Simulation summary

CoW(10-10) (space group R-3m, no. 166), 3.9 Å film
functional: MACE-MPA-0 (machine-learned potential)
surface energy: 2.56 J/m2

Co5RhRu2 (space group P3m1, no. 156), Fe on the Ru site (site 1 of 2), 25% Fe
functional: r2SCAN
lattice constant a: 2.602 Å
lattice constant c: 16.29 Å
mean distance from the doped site to its 12 nearest neighbours: 2.528 Å
change in volume per atom: -0.584 %

W4VGe2Si8 (space group Fmm2, no. 42), neutral vanadium on the Ge site, 45-atom cell
functional: r2SCAN
mean outward shift of the defect site's first shell of neighbours: -0.018 Å
largest shift of a host atom: 0.071 Å

Sn3Pt2MgSr2 (space group Cm, no. 8)
functional: HSE06
density of states within about 0.4 eV of the Fermi level: 0.322 states/eV per atom

SnAu3Ba2Sb4 (space group C222, no. 21), Sr on the Ba site, 1 in 6
functional: r2SCAN+rVV10
density of states within about 0.4 eV of the Fermi level: 0.304 states/eV per atom

silica (space group Pmma, no. 51)
functional: HSE06
lattice constant a: 5.237 Å
lattice constant b: 7.500 Å
lattice constant c: 8.089 Å

NbTa7 (space group I4/mmm, no. 139)
functional: HSE06
formation energy: 0.00 eV/atom

BeCu2I4 (space group I-42m), (101) surface, 10.5 Å film
functional: HISS+SOC
computed band gap: 4.28 eV

Zn2AuZr (space group F-43m, no. 216), Al on the Zn site (next to 4 Au and 4 Zn), 1 in 16
functional: AM05
density of states within about 0.4 eV of the Fermi level: 0.358 states/eV per atom

Nb2AsP (space group C2, no. 5), Ta on the Nb site (site 5 of 5), 1 in 16
functional: optB86b-vdW
remark: doubtful: it includes the strain energy of another functional's geometry
substitution energy: 0.22 eV

lithium aluminate (space group R3m, no. 160)
functional: GW (G0W0@HSE06)
computed band gap: 5.18 eV

antifluorite magnesium germanide (space group Fm-3m, no. 225)
functional: r2SCAN
formation energy: -0.35 eV/atom
experiment: formation enthalpy -115 kJ/mol